Computed values

With DD-r2SCANH with spin-orbit coupling, we obtain for La3SbO7 (Cmcm) an energy by which the lowest direct gap exceeds the band gap with the DD-r2SCANH functional of 0.33 eV.